Computed values

Compound; Space group; Case; Functional; Remark; Formation energy [eV]
strontium tantalum niobium oxide SrTa2Nb2O6; P4/mmm; neutral oxygen vacancy defect (2-fold site), 33-atom supercell, referenced to the pure elements; SevenNet-0 (machine-learned potential); -; 5.08
strontium copper germanide SrCuGe; P4/nmm; neutral germanium interstitial, 24-atom supercell, referenced to the pure elements; DFT (LDA); doubtful: it includes the strain energy of another functional's geometry; 0.80
ScZrZn2; P4/mmm; neutral Sc-on-Zn antisite, 32-atom cell, from the pure elements; DFT-PBEsol; -; 1.51
titanium tantalum niobium carbide TiTa4NbC6; P3m1; neutral carbon vacancy defect (site 1 of 6), 48-atom supercell, referenced to the pure elements; hybrid DFT (HSE06); doubtful: it includes the strain energy of another functional's geometry; 0.74
niobium nickel silicide NbNiSi2; P4/nmm; neutral silicon-on-niobium antisite, 32-atom supercell, referenced to the pure elements; rVV10; doubtful: it includes the strain energy of another functional's geometry; 4.17
YNaP2S6; P-1; neutral sulfur vacancy defect (site 3 of 6), 40-atom supercell, referenced to the pure elements; hybrid DFT (HSE06); -; 1.33
La5Pd2Au; I4/mcm; neutral La vacancy (12-fold site), 32-atom cell, from the pure elements; DFT-PBEsol; -; 1.41
ordered Mg0.125Zn0.875O; Cm; neutral oxygen vacancy defect (site 8 of 8), 32-atom supercell, referenced to the pure elements; DFT (LDA); doubtful: it includes the strain energy of another functional's geometry; 4.98
MoNCl3; P-1; neutral nitrogen vacancy defect (site 2 of 2), 40-atom supercell, referenced to the pure elements; DFT (r2SCAN); doubtful: it includes the strain energy of another functional's geometry; 0.69
strontium iron gallium oxide Sr3Fe2GaO9; P-3m1; neutral oxygen vacancy defect (next to 2 Fe), 45-atom supercell, referenced to the pure elements; hybrid DFT (HSE06); doubtful: it includes the strain energy of another functional's geometry; -0.89
Mg-Rh-Pt-In compound Mg3RhPt2In3; P31m; neutral platinum-on-rhodium antisite, 54-atom supercell, referenced to the pure elements; hybrid DFT (HSE06); doubtful: it includes the strain energy of another functional's geometry; -0.19
Co-Ni-Cu compound Co2NiCu5; Pmm2; neutral cobalt-on-copper antisite (site 4 of 5), 32-atom supercell, referenced to the pure elements; DFT-PBEsol; -; 0.46
Y2Pd4ZnSi3; P-4m2; neutral Y interstitial, 30-atom cell, from the pure elements; PET-OMat-S (machine-learned potential); -; 2.97
Mg-Y-Au-Zn compound MgY4AuZn2; R-3m; neutral yttrium-on-magnesium antisite, 32-atom supercell, referenced to the pure elements; WC; doubtful: it includes the strain energy of another functional's geometry; 0.90
Pd-In compound PdIn2; I4/mcm; neutral indium-on-palladium antisite, Pd-rich limit, 24-atom supercell; PET-OMat-S (machine-learned potential); -; 2.13
calcium palladium gallium germanide CaPdGa2Ge; I4mm; neutral calcium-on-palladium antisite, 25-atom supercell, referenced to the pure elements; DFT-PBEsol; -; 2.62